Computed values

compound, space group, theory, remark, result
InGa3Sb4, P-43m, HSE06, -, valence-band N_v*K* at the HSE06 level 1.7; smallest eigenvalue of the HSE06 hole effective mass tensor 0.31 m_0; HSE06 hole effective mass along the heaviest direction 0.31 m_0; smallest HSE06-calculated vertical energy distance from the hole band to the next band near the VB edge 0.00 eV; assured valence-band Fermi surface complexity factor N_v*K* from HSE06 1.7; assured hole DOS mass m_dh calculated with the HSE06 hybrid functional 0.44 m_0
Ag₂InGaTe₂Se₂, C2, HSE06, -, valence-band N_v*K* at the HSE06 level 0.9; smallest eigenvalue of the HSE06 hole effective mass tensor 0.52 m_0; HSE06 hole effective mass along the heaviest direction 0.75 m_0; smallest HSE06-calculated vertical energy distance from the hole band to the next band near the VB edge 0.05 eV; assured valence-band Fermi surface complexity factor N_v*K* from HSE06 0.9; assured hole DOS mass m_dh calculated with the HSE06 hybrid functional 0.55 m_0
Ba₂ZnAs₂, Ibam, HSE06, -, valence-band N_v*K* at the HSE06 level 3.4; smallest eigenvalue of the HSE06 hole effective mass tensor 0.39 m_0; HSE06 hole effective mass along the heaviest direction 2.21 m_0; smallest HSE06-calculated vertical energy distance from the hole band to the next band near the VB edge 0.04 eV; assured valence-band Fermi surface complexity factor N_v*K* from HSE06 2.8; assured hole DOS mass m_dh calculated with the HSE06 hybrid functional 1.38 m_0
Ga₇AlSb₈, F4̄3m, HSE06, -, valence-band N_v*K* at the HSE06 level 1.9; smallest eigenvalue of the HSE06 hole effective mass tensor 0.29 m_0; HSE06 hole effective mass along the heaviest direction 0.29 m_0; smallest HSE06-calculated vertical energy distance from the hole band to the next band near the VB edge 0.00 eV; assured valence-band Fermi surface complexity factor N_v*K* from HSE06 1.9; assured hole DOS mass m_dh calculated with the HSE06 hybrid functional 0.45 m_0
PrCd₃P₃, P6₃/mmc, HSE06, without spin-orbit coupling, valence-band N_v*K* at the HSE06 level 2.2; smallest eigenvalue of the HSE06 hole effective mass tensor 0.34 m_0; HSE06 hole effective mass along the heaviest direction 0.87 m_0; smallest HSE06-calculated vertical energy distance from the hole band to the next band near the VB edge 0.00 eV; assured valence-band Fermi surface complexity factor N_v*K* from HSE06 2.2; assured hole DOS mass m_dh calculated with the HSE06 hybrid functional 0.72 m_0
Ca4HfN4, P-1, HSE06, -, valence-band N_v*K* at the HSE06 level 1.3; smallest eigenvalue of the HSE06 hole effective mass tensor 1.46 m_0; HSE06 hole effective mass along the heaviest direction 9.18 m_0; smallest HSE06-calculated vertical energy distance from the hole band to the next band near the VB edge 0.10 eV; assured valence-band Fermi surface complexity factor N_v*K* from HSE06 1.3; assured hole DOS mass m_dh calculated with the HSE06 hybrid functional 2.63 m_0
TlCuZrSe₃, Cmcm, HSE06, -, valence-band N_v*K* at the HSE06 level 3.3; smallest eigenvalue of the HSE06 hole effective mass tensor 0.22 m_0; HSE06 hole effective mass along the heaviest direction 24.57 m_0; smallest HSE06-calculated vertical energy distance from the hole band to the next band near the VB edge 0.19 eV; assured valence-band Fermi surface complexity factor N_v*K* from HSE06 2.9; assured hole DOS mass m_dh calculated with the HSE06 hybrid functional 0.93 m_0
Cd₃PCl₃, P3̄m1, HSE06, -, valence-band N_v*K* at the HSE06 level 0.8; smallest eigenvalue of the HSE06 hole effective mass tensor 17.05 m_0; smallest HSE06-calculated vertical energy distance from the hole band to the next band near the VB edge 0.02 eV; assured valence-band Fermi surface complexity factor N_v*K* from HSE06 0.8; assured hole DOS mass m_dh calculated with the HSE06 hybrid functional 15.69 m_0